Simulation summary

## SbS2 [C2/m]
TASK results
hole mass (harmonic mean over directions): 0.357 m_e

## NiAlCl6 [C2/m]
r²SCAN+rVV10 results
density: 2.914 g/cm³
mean distance to the nearest neighbour: 2.258 Å
lattice constant a: 11.70 Å
lattice constant b: 10.28 Å
lattice constant c: 5.783 Å
β of the conventional cell: 102.1 °